Simulation summary

rhombohedral Ca₂Pt₃O₈ (0001) grown on trigonal MgCl₂ (0001) by r²SCAN+rVV10 => work of separation W_sep 0.288 J m-2, shortest interatomic distance across the interface 3.15 Å, interface dipole Δ -0.0791 eV
hexagonal TaS₂ (0001) grown on rhombohedral RbPrSe₂ (0001) by r²SCAN+rVV10 (remark: this method failed a lab check: work of separation) => work of separation W_sep 0.475 J m-2